Relaxed structures from a DFT study of Mg substituting for Si at the coincidence interface of Si-terminated CoSi2(111) with N-terminated WC-type TaN(0001)

They can include metastable forms and reference structures, such as a clean host or a free molecule. Learned potentials proposed many of the starting structures, and made any amorphous part.

A periodic cell (Co35MgN48Si69Ta36), relaxed in r2SCAN with the first 45 atoms held:
189
Lattice="9.3964 3.255 0 -7.5171 6.51 0 -0.7754 0.2275 25.0582" pbc="T T T"
Ta 1.243 6.477 20.294
Ta -1.62 7.061 20.345
Ta -4.402 7.584 20.32
Ta 0.317 9.251 20.282
Ta 0.34 1.654 20.4
Ta -2.516 2.176 20.389
Ta 5.021 3.206 20.403
Ta 2.19 3.766 20.399
Ta -0.641 4.386 20.411
Ta -3.502 4.877 20.402
Ta -6.312 5.417 20.385
Ta 4.037 5.917 20.4
N -1.221 1.073 21.616
N 5.325 4.849 21.649
N 1.466 8.096 21.562
N -2.223 3.815 21.657
N -5.101 4.271 21.656
N -0.349 6.086 21.668
N -5.903 7.038 21.727
N -1.121 8.677 21.718
N 3.455 2.626 21.77
N 0.604 3.313 21.799
N 2.375 5.402 21.755
N -3.159 6.54 21.75
Si 0.085 7.573 22.545
Si -4.241 7.507 22.83
Si 1.646 4.193 22.98
Si -0.588 0.895 23.198
Si -2.207 4.074 23.346
Si 5.314 4.475 23.313
Si 3.679 7.435 23.266
Co -2.213 6.383 23.612
Co -6.064 6.495 23.664
Co 6.92 2.899 23.793
Co 3.489 3.047 23.754
Co 1.75 6.306 23.801
Co -0.223 3.015 23.899
Co -4.011 3.235 24.411
Si -0.274 5.268 24.539
Si -4.089 5.486 24.519
Si 1.522 8.485 24.531
Si -2.158 1.924 24.7
Si 1.625 2.029 24.684
Si 3.479 5.184 24.723
Si -2.314 8.387 24.719
Si -1.37 6.015 0.983
Si 2.356 6.034 1.033
Si -5.201 6.055 0.992
Si 0.424 9.241 1.045
Si 0.486 2.764 1.108
Si 4.219 2.779 1.094
Si 6.095 5.912 1.454
Co -3.278 4.899 1.692
Co 0.475 4.945 1.781
Co 2.338 8.206 1.762
Co -1.38 1.619 1.899
Co 2.368 1.661 1.862
Co 4.181 4.908 1.929
Co -1.443 8.147 1.869
Si 0.507 0.574 2.65
Si -1.372 3.844 2.623
Si -3.3 7.049 2.622
Si 0.475 7.101 2.586
Si 4.196 7.133 2.621
Si 2.312 3.825 2.655
Si 6.099 3.773 2.693
Si -3.27 4.896 4.08
Si 0.488 4.9 4.114
Si 2.372 8.186 4.106
Si -1.394 1.617 4.192
Si 2.359 1.657 4.159
Si 4.221 4.91 4.208
Si -1.408 8.159 4.167
Co -1.389 3.787 4.908
Co -3.3 7.058 4.907
Co 0.515 7.08 4.864
Co 4.249 7.11 4.905
Co 0.504 0.567 4.96
Co 2.348 3.813 4.956
Co 6.097 3.822 4.97
Si -1.374 5.989 5.546
Si 0.499 2.719 5.74
Si 4.233 2.729 5.727
Si 2.377 6.001 5.686
Si 6.107 5.991 5.717
Si 0.483 9.242 5.661
Si -5.16 5.988 5.753
Si 0.503 0.551 7.24
Si -1.348 3.738 7.173
Si 2.4 3.804 7.221
Si 6.104 3.819 7.247
Si -3.27 7.113 7.163
Si 0.554 7.113 7.154
Si 4.211 7.065 7.18
Co -1.331 6.011 7.789
Co 2.412 5.975 8.015
Co 0.493 9.258 7.952
Co 0.543 2.713 8.149
Co 4.244 2.716 8.099
Co 6.063 5.994 8.091
Co -5.163 5.951 8.17
Si -3.163 4.948 8.32
Si 0.505 4.944 8.531
Si -1.407 1.643 8.747
Si -1.366 8.121 8.739
Si 2.457 1.601 8.775
Si 2.282 8.092 8.839
Si 4.193 4.843 8.917
Si -1.475 5.849 10.039
Si 0.426 9.287 10.164
Si 2.259 5.764 10.303
Si 6.012 5.784 10.341
Si 0.811 2.227 10.399
Si 4.285 2.623 10.413
Co -3.551 4.823 10.412
Si -5.461 6.045 10.427
Co 0.261 4.352 10.649
Co -1.217 1.711 10.989
Co -1.272 7.95 11.046
Co 1.914 7.897 11.183
Co 4.159 4.949 11.464
Co 2.532 1.507 11.645
Si -1.832 3.846 11.598
Si -3.161 6.698 11.591
Si 4.123 7.195 11.639
Si 0.219 6.341 11.708
Mg 6.352 3.735 12.043
Si 1.935 3.825 12.211
Si -7.486 6.623 12.26
N -1.229 1.078 13.099
N 3.224 2.721 13.203
N 5.215 4.855 13.217
N 2.429 5.267 13.248
N -6.069 7.095 13.179
N 1.598 8.247 13.17
N -1.29 8.619 13.195
N -2.185 3.823 13.271
N -5.049 4.333 13.291
N -0.291 5.977 13.3
N -3.148 6.466 13.28
N 0.651 3.311 13.367
Ta -2.544 2.158 14.505
Ta 4.946 3.22 14.493
Ta -3.482 4.866 14.548
Ta 4.04 5.929 14.528
Ta 1.268 6.544 14.527
Ta -1.589 7.069 14.527
Ta -4.451 7.592 14.52
Ta 0.262 9.215 14.514
Ta 0.27 1.681 14.579
Ta -0.644 4.355 14.574
Ta -6.27 5.428 14.564
Ta 2.16 3.784 14.711
N -1.292 1.094 16.017
N -2.224 3.789 16.02
N -5.038 4.323 16.025
N 5.29 4.87 16.007
N -0.323 5.977 16.019
N -3.166 6.507 16.007
N -5.986 7.065 16.029
N 1.547 8.145 16.008
N -1.287 8.679 15.998
N 3.426 2.684 16.055
N 0.588 3.261 16.093
N 2.493 5.435 16.06
Ta 1.23 6.511 17.44
Ta -1.595 7.049 17.437
Ta 0.286 9.228 17.424
Ta 0.282 1.63 17.479
Ta -2.535 2.171 17.457
Ta 4.991 3.251 17.454
Ta 2.172 3.793 17.509
Ta -0.662 4.343 17.482
Ta -3.475 4.874 17.463
Ta -6.287 5.422 17.455
Ta 4.055 5.961 17.471
Ta -4.41 7.584 17.451
N 1.546 8.136 18.846
N -1.266 1.105 18.883
N 3.441 2.704 18.905
N 0.602 3.268 18.929
N -2.221 3.806 18.921
N -5.048 4.33 18.911
N 5.309 4.865 18.913
N 2.49 5.41 18.897
N -0.345 5.976 18.874
N -3.16 6.495 18.884
N -5.981 7.045 18.898
N -1.273 8.676 18.865

A periodic cell (Co35MgN48Si69Ta36), relaxed in r2SCAN with the first 45 atoms held:
189
Lattice="9.3964 3.255 0 -7.5171 6.51 0 -0.7754 0.2275 25.0582" pbc="T T T"
Ta 1.243 6.477 20.294
Ta -1.62 7.061 20.345
Ta -4.402 7.584 20.32
Ta 0.317 9.251 20.282
Ta 0.34 1.654 20.4
Ta -2.516 2.176 20.389
Ta 5.021 3.206 20.403
Ta 2.19 3.766 20.399
Ta -0.641 4.386 20.411
Ta -3.502 4.877 20.402
Ta -6.312 5.417 20.385
Ta 4.037 5.917 20.4
N -1.221 1.073 21.616
N 5.325 4.849 21.649
N 1.466 8.096 21.562
N -2.223 3.815 21.657
N -5.101 4.271 21.656
N -0.349 6.086 21.668
N -5.903 7.038 21.727
N -1.121 8.677 21.718
N 3.455 2.626 21.77
N 0.604 3.313 21.799
N 2.375 5.402 21.755
N -3.159 6.54 21.75
Si 0.085 7.573 22.545
Si -4.241 7.507 22.83
Si 1.646 4.193 22.98
Si -0.588 0.895 23.198
Si -2.207 4.074 23.346
Si 5.314 4.475 23.313
Si 3.679 7.435 23.266
Co -2.213 6.383 23.612
Co -6.064 6.495 23.664
Co 6.92 2.899 23.793
Co 3.489 3.047 23.754
Co 1.75 6.306 23.801
Co -0.223 3.015 23.899
Co -4.011 3.235 24.411
Si -0.274 5.268 24.539
Si -4.089 5.486 24.519
Si 1.522 8.485 24.531
Si -2.158 1.924 24.7
Si 1.625 2.029 24.684
Si 3.479 5.184 24.723
Si -2.314 8.387 24.719
Si -5.24 6.036 0.982
Si -1.41 5.999 0.977
Si 2.313 6.016 1.024
Si 0.374 9.227 1.044
Si 0.443 2.74 1.107
Si 4.173 2.759 1.09
Si 6.014 5.885 1.447
Co -3.324 4.877 1.68
Co 2.286 8.19 1.747
Co 0.426 4.923 1.769
Co -1.448 1.604 1.893
Co 2.313 1.63 1.862
Co 4.111 4.878 1.93
Co -1.505 8.125 1.864
Si 0.415 7.078 2.544
Si 0.433 0.547 2.639
Si -1.436 3.824 2.602
Si -3.366 7.018 2.626
Si 4.132 7.114 2.583
Si 6.027 3.745 2.692
Si 2.243 3.789 2.658
Si 0.377 4.849 4.095
Si -3.369 4.854 4.067
Si 2.264 8.136 4.083
Si -1.521 1.564 4.188
Si 2.239 1.591 4.154
Si 4.093 4.824 4.199
Si -1.544 8.108 4.156
Co 0.377 7.041 4.804
Co 4.147 7.038 4.849
Co -1.494 3.744 4.882
Co -3.426 7.008 4.924
Co 0.368 0.507 4.954
Co 2.21 3.729 4.959
Co 5.959 3.751 4.974
Si -1.5 5.939 5.553
Si 2.239 5.958 5.557
Si 0.351 9.18 5.648
Si -5.296 5.922 5.707
Si 6.005 5.935 5.671
Si 0.346 2.644 5.757
Si 4.084 2.656 5.751
Si 0.326 7.039 7.077
Si 4.079 6.989 7.106
Si -1.514 3.685 7.15
Si 2.176 3.667 7.222
Si 5.932 3.71 7.232
Si -3.492 7.038 7.205
Si 0.313 0.468 7.251
Co -1.528 5.941 7.808
Co 2.184 5.932 7.811
Co 0.279 9.145 7.948
Co 5.978 5.92 8.016
Co -5.362 5.822 8.077
Co 0.308 2.619 8.197
Co 4.008 2.626 8.191
Si -3.359 4.873 8.351
Si 0.32 4.872 8.468
Si 4.034 4.878 8.489
Si -1.611 1.484 8.822
Si -1.576 7.995 8.757
Si 2.094 7.997 8.759
Si 2.149 1.417 8.933
Si -1.571 5.645 10.081
Si 2.094 5.755 10.084
Si 0.197 9.034 10.159
Si 5.807 5.459 10.255
Si 0.229 2.103 10.437
Si 4.065 2.066 10.434
Co -3.557 4.487 10.431
Si -5.602 5.553 10.399
Co 3.774 4.207 10.547
Co 0.339 4.304 10.587
Co -1.429 7.776 11.122
Co 1.76 7.833 11.133
Co 7.674 4.495 11.211
Co 2.109 1.083 11.296
Si -1.812 3.549 11.555
Si -3.437 6.409 11.595
Si 0.187 6.246 11.663
Mg 3.925 6.377 11.912
Si 5.609 3.632 11.979
Si -7.452 6.567 12.232
Si 2.212 3.862 12.25
N -1.185 1.032 13.137
N 1.618 8.242 13.139
N -1.329 8.776 13.112
N -2.12 3.798 13.239
N -6.016 7.067 13.164
N 3.324 2.805 13.314
N 0.747 3.339 13.295
N 5.308 4.843 13.264
N 2.518 5.357 13.295
N -0.263 5.984 13.287
N -3.153 6.48 13.268
N -4.989 4.327 13.397
Ta 0.322 1.691 14.538
Ta -2.485 2.161 14.513
Ta -0.594 4.361 14.539
Ta -3.438 4.865 14.546
Ta 1.282 6.564 14.531
Ta -1.569 7.1 14.491
Ta -4.414 7.615 14.511
Ta 0.284 9.224 14.502
Ta 4.966 3.243 14.583
Ta -6.231 5.423 14.553
Ta 4.092 5.957 14.609
Ta 2.188 3.829 14.732
N -1.256 1.098 16.003
N -2.188 3.792 16.018
N -0.31 5.99 15.997
N -3.138 6.518 15.996
N -5.957 7.071 16.021
N 1.567 8.155 16.009
N -1.266 8.685 16.004
N 3.439 2.703 16.08
N 0.611 3.269 16.082
N -5.005 4.343 16.059
N 5.333 4.877 16.052
N 2.513 5.458 16.087
Ta 1.242 6.523 17.442
Ta -1.578 7.055 17.43
Ta 0.306 9.235 17.422
Ta 0.302 1.635 17.468
Ta -2.509 2.179 17.463
Ta 5.009 3.256 17.479
Ta 2.184 3.802 17.518
Ta -0.643 4.35 17.471
Ta -3.451 4.882 17.466
Ta -6.271 5.432 17.458
Ta 4.073 5.971 17.499
Ta -4.394 7.588 17.45
N 1.555 8.142 18.847
N -1.251 1.107 18.883
N 3.447 2.706 18.911
N 0.61 3.269 18.927
N -2.206 3.811 18.921
N -5.037 4.337 18.918
N 5.322 4.869 18.923
N 2.496 5.415 18.904
N -0.339 5.979 18.87
N -3.15 6.5 18.882
N -5.973 7.051 18.897
N -1.261 8.675 18.868

A periodic cell (Co35MgN48Si69Ta36), relaxed in r2SCAN with the first 45 atoms held:
189
Lattice="9.3964 3.255 0 -7.5171 6.51 0 -0.7754 0.2275 25.0582" pbc="T T T"
Ta 1.243 6.477 20.294
Ta -1.62 7.061 20.345
Ta -4.402 7.584 20.32
Ta 0.317 9.251 20.282
Ta 0.34 1.654 20.4
Ta -2.516 2.176 20.389
Ta 5.021 3.206 20.403
Ta 2.19 3.766 20.399
Ta -0.641 4.386 20.411
Ta -3.502 4.877 20.402
Ta -6.312 5.417 20.385
Ta 4.037 5.917 20.4
N -1.221 1.073 21.616
N 5.325 4.849 21.649
N 1.466 8.096 21.562
N -2.223 3.815 21.657
N -5.101 4.271 21.656
N -0.349 6.086 21.668
N -5.903 7.038 21.727
N -1.121 8.677 21.718
N 3.455 2.626 21.77
N 0.604 3.313 21.799
N 2.375 5.402 21.755
N -3.159 6.54 21.75
Si 0.085 7.573 22.545
Si -4.241 7.507 22.83
Si 1.646 4.193 22.98
Si -0.588 0.895 23.198
Si -2.207 4.074 23.346
Si 5.314 4.475 23.313
Si 3.679 7.435 23.266
Co -2.213 6.383 23.612
Co -6.064 6.495 23.664
Co 6.92 2.899 23.793
Co 3.489 3.047 23.754
Co 1.75 6.306 23.801
Co -0.223 3.015 23.899
Co -4.011 3.235 24.411
Si -0.274 5.268 24.539
Si -4.089 5.486 24.519
Si 1.522 8.485 24.531
Si -2.158 1.924 24.7
Si 1.625 2.029 24.684
Si 3.479 5.184 24.723
Si -2.314 8.387 24.719
Si -1.388 6.042 0.985
Si -5.217 6.081 0.987
Si 2.338 6.064 1.03
Si 0.408 9.272 1.045
Si 0.467 2.799 1.102
Si 4.202 2.805 1.089
Si 6.056 5.954 1.457
Co -3.301 4.936 1.696
Co 0.453 4.979 1.78
Co 2.319 8.241 1.762
Co -1.413 1.664 1.889
Co 2.343 1.692 1.859
Co 4.154 4.936 1.93
Co -1.462 8.185 1.866
Si 0.473 0.618 2.635
Si -1.401 3.888 2.623
Si 2.281 3.863 2.65
Si -3.324 7.093 2.604
Si 0.454 7.139 2.576
Si 4.167 7.168 2.619
Si 6.073 3.816 2.692
Si -3.315 4.967 4.077
Si 0.441 4.968 4.11
Si 2.337 8.255 4.107
Si -1.447 1.7 4.182
Si 2.308 1.724 4.155
Si 4.172 4.972 4.205
Si -1.445 8.241 4.162
Co 0.47 7.16 4.847
Co 0.44 0.653 4.944
Co -1.444 3.865 4.906
Co 2.288 3.876 4.949
Co -3.339 7.142 4.88
Co 4.215 7.172 4.901
Co 6.054 3.908 4.974
Si -1.423 6.069 5.519
Si 2.331 6.075 5.647
Si -3.332 2.816 5.746
Si 4.185 2.813 5.702
Si -5.215 6.075 5.699
Si 0.437 9.326 5.66
Si 0.427 2.804 5.758
Si -3.366 7.234 7.143
Si 0.505 7.221 7.127
Si 0.421 0.683 7.242
Si -1.447 3.857 7.178
Si 2.324 3.878 7.214
Si 4.174 7.17 7.18
Si 6.066 3.946 7.253
Co -1.421 6.152 7.747
Co -5.242 6.088 8.02
Co 2.362 6.062 7.954
Co 0.427 9.35 7.961
Co 4.195 2.839 8.062
Co -3.361 2.858 8.164
Co 0.416 2.854 8.177
Si -3.275 5.104 8.339
Si 0.42 5.085 8.425
Si -1.438 8.217 8.712
Si -1.459 1.702 8.846
Si 2.354 1.753 8.788
Si 2.26 8.172 8.802
Si 4.141 4.969 8.856
Si -1.555 5.953 10.005
Si 2.182 5.87 10.217
Si 0.384 9.227 10.166
Si 4.335 2.8 10.299
Co -3.507 4.782 10.433
Si 5.958 5.76 10.408
Si 0.627 2.344 10.459
Co 0.195 4.522 10.515
Mg -5.596 6.319 10.527
Co -1.369 8.075 11.067
Co -1.453 1.501 11.16
Co 1.834 7.873 11.212
Co 4.02 4.932 11.409
Co 2.766 2.067 11.587
Si -1.775 3.844 11.579
Si -3.245 6.739 11.612
Si 4.11 7.219 11.613
Si 0.113 6.406 11.685
Si 6.115 3.683 12.026
Si 1.635 4.01 12.13
Si -7.522 6.553 12.363
N 5.287 4.753 13.149
N -1.269 8.748 13.11
N -1.239 1.046 13.16
N 2.429 5.243 13.194
N -6.073 7.029 13.192
N 1.581 8.206 13.185
N 3.354 2.652 13.306
N -2.149 3.807 13.256
N -5.045 4.287 13.282
N -0.31 5.995 13.294
N -3.133 6.454 13.289
N 0.638 3.28 13.373
Ta -2.521 2.152 14.514
Ta -3.465 4.841 14.538
Ta 4.058 5.889 14.51
Ta 1.268 6.521 14.525
Ta -1.585 7.068 14.53
Ta -4.442 7.554 14.52
Ta 0.271 9.203 14.547
Ta 0.289 1.653 14.591
Ta 4.947 3.201 14.551
Ta -0.632 4.353 14.582
Ta -6.262 5.388 14.573
Ta 2.187 3.76 14.677
N -1.282 1.085 16.024
N -2.212 3.777 16.02
N -5.026 4.298 16.016
N 5.304 4.861 16.015
N 2.503 5.417 16.04
N -0.322 5.972 16.015
N -3.154 6.489 16.007
N -5.983 7.042 16.038
N 1.553 8.125 16.014
N -1.277 8.669 16.016
N 3.43 2.669 16.059
N 0.6 3.251 16.085
Ta 1.237 6.499 17.438
Ta -1.59 7.04 17.44
Ta 0.294 9.217 17.435
Ta 0.29 1.622 17.481
Ta -2.528 2.165 17.462
Ta 4.996 3.242 17.466
Ta 2.177 3.784 17.5
Ta -0.654 4.335 17.481
Ta -3.468 4.863 17.462
Ta -6.28 5.408 17.457
Ta 4.06 5.949 17.466
Ta -4.406 7.571 17.453
N 1.551 8.128 18.848
N -1.261 1.101 18.885
N 3.441 2.699 18.905
N 0.607 3.264 18.927
N -2.217 3.803 18.921
N -5.043 4.321 18.911
N 5.312 4.861 18.914
N 2.494 5.402 18.894
N -0.342 5.971 18.874
N -3.158 6.488 18.884
N -5.978 7.037 18.899
N -1.269 8.669 18.87

A periodic cell (Co35MgN48Si69Ta36), relaxed in r2SCAN with the first 45 atoms held:
189
Lattice="9.3964 3.255 0 -7.5171 6.51 0 -0.7754 0.2275 25.0582" pbc="T T T"
Ta 1.243 6.477 20.294
Ta -1.62 7.061 20.345
Ta -4.402 7.584 20.32
Ta 0.317 9.251 20.282
Ta 0.34 1.654 20.4
Ta -2.516 2.176 20.389
Ta 5.021 3.206 20.403
Ta 2.19 3.766 20.399
Ta -0.641 4.386 20.411
Ta -3.502 4.877 20.402
Ta -6.312 5.417 20.385
Ta 4.037 5.917 20.4
N -1.221 1.073 21.616
N 5.325 4.849 21.649
N 1.466 8.096 21.562
N -2.223 3.815 21.657
N -5.101 4.271 21.656
N -0.349 6.086 21.668
N -5.903 7.038 21.727
N -1.121 8.677 21.718
N 3.455 2.626 21.77
N 0.604 3.313 21.799
N 2.375 5.402 21.755
N -3.159 6.54 21.75
Si 0.085 7.573 22.545
Si -4.241 7.507 22.83
Si 1.646 4.193 22.98
Si -0.588 0.895 23.198
Si -2.207 4.074 23.346
Si 5.314 4.475 23.313
Si 3.679 7.435 23.266
Co -2.213 6.383 23.612
Co -6.064 6.495 23.664
Co 6.92 2.899 23.793
Co 3.489 3.047 23.754
Co 1.75 6.306 23.801
Co -0.223 3.015 23.899
Co -4.011 3.235 24.411
Si -0.274 5.268 24.539
Si -4.089 5.486 24.519
Si 1.522 8.485 24.531
Si -2.158 1.924 24.7
Si 1.625 2.029 24.684
Si 3.479 5.184 24.723
Si -2.314 8.387 24.719
Si -1.383 6.018 0.986
Si 2.341 6.037 1.033
Si -5.213 6.057 0.992
Si 0.409 9.244 1.047
Si 0.47 2.767 1.109
Si 4.204 2.78 1.095
Si 6.065 5.915 1.456
Co -3.293 4.903 1.695
Co 0.457 4.947 1.783
Co 2.323 8.211 1.764
Co -1.406 1.625 1.902
Co 2.348 1.661 1.867
Co 4.156 4.907 1.937
Co -1.463 8.152 1.871
Si -1.395 3.847 2.631
Si -3.322 7.053 2.628
Si 0.455 7.105 2.582
Si 4.175 7.136 2.624
Si 0.48 0.579 2.656
Si 2.287 3.825 2.665
Si 6.074 3.777 2.706
Si -3.302 4.902 4.086
Si 0.451 4.905 4.117
Si 2.339 8.195 4.11
Si -1.44 1.623 4.201
Si 2.318 1.657 4.166
Si 4.178 4.908 4.218
Si -1.45 8.167 4.173
Co -1.426 3.794 4.921
Co -3.341 7.065 4.916
Co 0.476 7.092 4.854
Co 4.217 7.117 4.907
Co 0.455 0.578 4.973
Co 2.298 3.807 4.97
Co 6.051 3.824 4.992
Si -1.413 6.002 5.549
Si 4.184 2.73 5.749
Si 2.335 6.008 5.658
Si 6.069 5.995 5.732
Si 0.438 9.248 5.678
Si 0.445 2.721 5.778
Si -5.21 6 5.756
Si 0.501 7.117 7.14
Si -1.415 3.74 7.195
Si 2.329 3.772 7.242
Si -3.36 7.131 7.187
Si 4.165 7.08 7.183
Si 0.437 0.572 7.268
Si 6.043 3.821 7.276
Co -1.401 6.033 7.784
Co 2.369 5.962 7.96
Co 0.435 9.247 7.975
Co 4.164 2.712 8.133
Co 6.018 6.011 8.105
Co 0.449 2.718 8.222
Co -5.232 5.974 8.159
Si -3.23 4.969 8.331
Si 0.438 4.969 8.483
Si -1.494 1.611 8.836
Si -1.45 8.12 8.756
Si 2.237 8.069 8.847
Si 2.345 1.621 8.932
Si 4.147 4.847 8.894
Si -1.509 5.84 10.05
Si 2.225 5.767 10.235
Si 0.347 9.168 10.188
Co -3.526 4.763 10.429
Si 5.962 5.744 10.361
Si -5.438 5.999 10.397
Si 0.462 2.281 10.479
Si 4.18 2.63 10.45
Co 0.319 4.473 10.599
Co -1.595 1.489 11.149
Co -1.39 7.974 11.075
Co 1.891 7.763 11.192
Co 4.087 4.903 11.36
Co 2.409 1.45 11.624
Si -1.754 3.772 11.58
Si -3.236 6.676 11.599
Si 4.102 7.173 11.635
Si 0.165 6.384 11.714
Si 6.061 3.657 12.024
Mg -7.396 6.656 12.133
Si 1.915 3.815 12.201
N -1.292 8.745 13.098
N -1.323 1.114 13.175
N 3.231 2.731 13.228
N 5.261 4.779 13.152
N 2.447 5.258 13.248
N 1.594 8.149 13.182
N -2.16 3.834 13.256
N -5.027 4.301 13.28
N -0.312 5.98 13.302
N -3.124 6.474 13.287
N -5.928 7.125 13.296
N 0.653 3.304 13.373
Ta -2.539 2.167 14.502
Ta 4.935 3.216 14.534
Ta -3.467 4.866 14.539
Ta -6.266 5.429 14.535
Ta 4.053 5.912 14.523
Ta 1.273 6.532 14.507
Ta -1.575 7.085 14.525
Ta -4.412 7.595 14.542
Ta 0.295 9.222 14.485
Ta 0.277 1.654 14.56
Ta -0.639 4.356 14.574
Ta 2.167 3.784 14.713
N -1.286 1.094 16.006
N -2.214 3.79 16.021
N -5.031 4.319 16.013
N 5.296 4.865 16.014
N -0.324 5.98 16.012
N -3.145 6.5 16.013
N -5.973 7.062 16.031
N 1.557 8.14 15.992
N -1.277 8.685 15.999
N 3.428 2.691 16.073
N 0.591 3.255 16.093
N 2.504 5.435 16.056
Ta -6.282 5.419 17.446
Ta 1.236 6.512 17.434
Ta -1.587 7.05 17.436
Ta 0.294 9.227 17.416
Ta 0.287 1.627 17.475
Ta -2.529 2.171 17.456
Ta 4.998 3.251 17.462
Ta 2.174 3.793 17.511
Ta -0.658 4.342 17.48
Ta -3.469 4.872 17.461
Ta 4.059 5.962 17.468
Ta -4.405 7.581 17.457
N 1.55 8.136 18.841
N -1.263 1.103 18.881
N 3.444 2.705 18.908
N 0.604 3.266 18.929
N -2.218 3.807 18.92
N -5.045 4.329 18.91
N 5.311 4.866 18.914
N 2.493 5.41 18.896
N -0.342 5.976 18.872
N -3.155 6.493 18.883
N -5.98 7.043 18.897
N -1.266 8.676 18.866

A periodic cell (Co35MgN48Si69Ta36), relaxed in r2SCAN with the first 45 atoms held:
189
Lattice="9.3964 3.255 0 -7.5171 6.51 0 -0.7754 0.2275 25.0582" pbc="T T T"
Ta 1.243 6.477 20.294
Ta -1.62 7.061 20.345
Ta -4.402 7.584 20.32
Ta 0.317 9.251 20.282
Ta 0.34 1.654 20.4
Ta -2.516 2.176 20.389
Ta 5.021 3.206 20.403
Ta 2.19 3.766 20.399
Ta -0.641 4.386 20.411
Ta -3.502 4.877 20.402
Ta -6.312 5.417 20.385
Ta 4.037 5.917 20.4
N -1.221 1.073 21.616
N 5.325 4.849 21.649
N 1.466 8.096 21.562
N -2.223 3.815 21.657
N -5.101 4.271 21.656
N -0.349 6.086 21.668
N -5.903 7.038 21.727
N -1.121 8.677 21.718
N 3.455 2.626 21.77
N 0.604 3.313 21.799
N 2.375 5.402 21.755
N -3.159 6.54 21.75
Si 0.085 7.573 22.545
Si -4.241 7.507 22.83
Si 1.646 4.193 22.98
Si -0.588 0.895 23.198
Si -2.207 4.074 23.346
Si 5.314 4.475 23.313
Si 3.679 7.435 23.266
Co -2.213 6.383 23.612
Co -6.064 6.495 23.664
Co 6.92 2.899 23.793
Co 3.489 3.047 23.754
Co 1.75 6.306 23.801
Co -0.223 3.015 23.899
Co -4.011 3.235 24.411
Si -0.274 5.268 24.539
Si -4.089 5.486 24.519
Si 1.522 8.485 24.531
Si -2.158 1.924 24.7
Si 1.625 2.029 24.684
Si 3.479 5.184 24.723
Si -2.314 8.387 24.719
Si -1.392 6.015 0.983
Si 2.334 6.033 1.033
Si -5.22 6.053 0.989
Si 0.404 9.241 1.047
Si 0.464 2.765 1.106
Si 4.199 2.776 1.092
Si 6.056 5.909 1.452
Co -3.303 4.896 1.688
Co 0.446 4.946 1.78
Co 2.316 8.205 1.764
Co -1.41 1.623 1.896
Co 2.341 1.657 1.863
Co 4.149 4.901 1.932
Co -1.468 8.147 1.869
Si -1.406 3.844 2.625
Si -3.329 7.044 2.613
Si 0.448 7.102 2.584
Si 4.165 7.126 2.623
Si 0.472 0.573 2.65
Si 2.276 3.823 2.652
Si 6.069 3.773 2.694
Si -3.321 4.891 4.077
Si 0.428 4.905 4.111
Si 2.327 8.181 4.11
Si -1.447 1.619 4.192
Si 2.303 1.652 4.16
Si 4.16 4.896 4.209
Si -1.461 8.161 4.168
Co -1.449 3.789 4.912
Co 2.27 3.807 4.946
Co -3.354 7.051 4.892
Co 0.46 7.087 4.861
Co 4.203 7.094 4.907
Co 0.444 0.565 4.966
Co 6.043 3.826 4.972
Si -1.432 5.995 5.548
Si 4.165 2.724 5.697
Si -5.22 5.982 5.735
Si 2.314 5.998 5.672
Si 6.058 5.985 5.742
Si 0.422 9.245 5.674
Si 0.424 2.713 5.755
Si 0.468 7.119 7.147
Si -1.432 3.74 7.185
Si 2.289 3.782 7.213
Si 4.153 7.045 7.18
Si -3.373 7.123 7.164
Si 0.423 0.558 7.259
Si 6.034 3.818 7.252
Co -1.417 6.03 7.786
Co 4.138 2.725 8.007
Co 2.332 5.969 7.99
Co 0.413 9.255 7.973
Co -5.249 5.927 8.123
Co 6.016 5.999 8.146
Co 0.418 2.71 8.181
Si -3.24 4.965 8.316
Si 0.415 4.957 8.492
Si -1.499 1.608 8.845
Si 2.331 1.585 8.835
Si 4.13 4.848 8.791
Si -1.491 8.133 8.756
Si 2.201 8.072 8.819
Si -1.525 5.843 10.053
Si 0.329 9.191 10.188
Si 2.241 5.756 10.283
Si 0.523 2.237 10.413
Co -3.561 4.74 10.408
Si 5.918 5.698 10.403
Si -5.541 5.942 10.355
Mg 4.042 2.699 10.555
Co 0.293 4.418 10.604
Co -1.322 7.957 11.113
Co -1.494 1.469 11.18
Co 1.889 7.87 11.177
Co 2.196 1.257 11.57
Si -1.799 3.772 11.574
Co 4.056 5.022 11.634
Si -3.274 6.68 11.568
Si 4.104 7.212 11.648
Si 0.192 6.353 11.692
Si 6.102 3.652 12.027
Si 1.886 3.825 12.209
Si -7.47 6.585 12.26
N 3.216 2.752 13.098
N -1.262 8.747 13.122
N -1.203 1.057 13.153
N 5.319 4.781 13.178
N 2.473 5.279 13.22
N -6.07 7.061 13.223
N 1.607 8.243 13.169
N -2.158 3.819 13.257
N -5.034 4.33 13.292
N -0.285 5.995 13.292
N -3.145 6.475 13.259
N 0.649 3.308 13.368
Ta -2.51 2.164 14.517
Ta 4.944 3.216 14.534
Ta -3.459 4.87 14.536
Ta 4.066 5.916 14.53
Ta 1.277 6.54 14.522
Ta -1.585 7.084 14.512
Ta -4.436 7.598 14.496
Ta 0.287 9.218 14.533
Ta 0.292 1.678 14.596
Ta -0.631 4.367 14.57
Ta -6.256 5.414 14.576
Ta 2.178 3.789 14.696
N -1.278 1.096 16.023
N 3.431 2.685 16.049
N -2.21 3.79 16.018
N -5.023 4.316 16.02
N 5.306 4.866 16.011
N 2.508 5.438 16.048
N -0.319 5.986 16.008
N -3.152 6.509 15.991
N -5.97 7.062 16.032
N 1.556 8.142 16.011
N -1.279 8.683 16
N 0.6 3.265 16.09
Ta 1.237 6.512 17.438
Ta -1.588 7.051 17.433
Ta -4.403 7.582 17.446
Ta 0.294 9.228 17.43
Ta 0.292 1.631 17.483
Ta -2.525 2.173 17.461
Ta 4.997 3.251 17.46
Ta 2.179 3.794 17.504
Ta -0.654 4.346 17.479
Ta -3.465 4.875 17.46
Ta -6.278 5.42 17.457
Ta 4.063 5.961 17.471
N 1.552 8.135 18.846
N -1.261 1.105 18.885
N 3.443 2.704 18.904
N 0.608 3.269 18.928
N -2.216 3.809 18.92
N -5.042 4.329 18.911
N 5.313 4.865 18.914
N 2.494 5.41 18.895
N -0.342 5.977 18.871
N -3.156 6.496 18.88
N -5.976 7.045 18.898
N -1.269 8.675 18.866
